Computed values

| Formula | System | Functional | Shortest bond from adsorbate N to surface Rh [Å] | Longest N-H bond length within the adsorbate [Å] |
|---|---|---|---|---|
| Cl-precovered Rh(111) (6.0 Cl per nm²) with adsorbed NH₂ | supercell area of 1.01 nm² | rev-vdW-DF2 | 2.05 | 1.03 |